crystal  symmetry  system  method  enthalpy of formation [eV/atom]
Cd₆S₃SeTe₂  P3m1  -  PET-OMAD-S (machine-learned potential)  -0.50
Cd3CoSe2S2  Amm2  spins ferromagnetic  RPBE  -0.45